Calculated properties

When AgAs3O6 in P2/m, No. 10 is calculated with DFT-PBEsol, the first-shell ⟨d⟩ at the As site is 2.272 Å.
We ran DFT-r2SCAN on Sr2As2O2S3 in C2/m, No. 12 and found that its first-shell ⟨d⟩ at the As site is 1.742 Å.
When SrAs3 in C2/m is calculated with DFT-r2SCAN, the first-shell ⟨d⟩ at the As site is 2.433 Å.
When Al2InNAs2 in Cm, No. 8 is calculated with DFT-r2SCAN, the first-shell ⟨d⟩ at the As site is 2.754 Å.